Calculated properties

Within HSE06+D3, TeAsI (space group C2/m) is found to have a shortest Te nearest-neighbor distance of 2.630 Å.